Calculations on ScTi2Ni4Ge4 [#71] with DFT (r2SCAN) yield an average Bader charge of Sc of 1.56 e, an average Bader charge of Ti of 1.43 e, an average Bader charge of Ni of -0.40 e and an average Bader charge of Ge of -0.70 e. With DFT (r2SCAN), we obtain for ordered Sr0.5Ca0.5Au5 [#47] an average Bader charge of Sr of 1.51 e, an average Bader charge of Ca of 1.53 e and an average Bader charge of Au of -0.30 e. Calculations on LaCoSb3 [#57] with DFT (r2SCAN) yield an average Bader charge of La of 1.50 e, an average Bader charge of Co of -0.18 e and an average Bader charge of Sb of -0.44 e. Calculations on ZrTiZnIn [#99] with DFT (r2SCAN) yield an average Bader charge of Zr of 0.93 e, an average Bader charge of Ti of 1.00 e, an average Bader charge of Zn of -1.08 e and an average Bader charge of In of -0.84 e. Calculations on Mg2CuIn2 [#72] with DFT (r2SCAN) yield an average Bader charge of Mg of 1.26 e, an average Bader charge of Cu of -1.15 e and an average Bader charge of In of -0.68 e. With DFT (r2SCAN), we obtain for CaLa2Cu2Zn2Si4 [#71] an average Bader charge of Ca of 1.41 e, an average Bader charge of La of 1.51 e, an average Bader charge of Cu of -0.61 e, an average Bader charge of Zn of 0.01 e and an average Bader charge of Si of -0.81 e. Calculations on Rb4Re6S13 [#15] with r2SCAN+rVV10 yield an average Bader charge of Rb of 0.84 e, an average Bader charge of Re of 0.99 e and an average Bader charge of S of -0.71 e. With DFT (r2SCAN), we obtain for V5Ga3 [#140] an average Bader charge of V of 0.65 e and an average Bader charge of Ga of -1.08 e. Calculations on Ti4MoNi3 [#47] with DFT (r2SCAN) yield an average Bader charge of Ti of 1.25 e, an average Bader charge of Mo of -1.14 e and an average Bader charge of Ni of -1.29 e. With DFT (r2SCAN), we obtain for Zr3Ag2In4 [C2/m] an average Bader charge of Zr of 1.15 e, an average Bader charge of Ag of -0.81 e and an average Bader charge of In of -0.46 e. With r2SCAN+U, we obtain for CsMnPO3F3 [#4] an average Bader charge of Cs of 0.93 e, an average Bader charge of Mn of 2.00 e, an average Bader charge of P of 3.90 e, an average Bader charge of O of -1.51 e and an average Bader charge of F of -0.77 e. Calculations on Ca2Pt4AgGa3 [#115] with DFT (r2SCAN) yield an average Bader charge of Ca of 1.46 e, an average Bader charge of Pt of -1.08 e, an average Bader charge of Ag of -0.08 e and an average Bader charge of Ga of 0.50 e.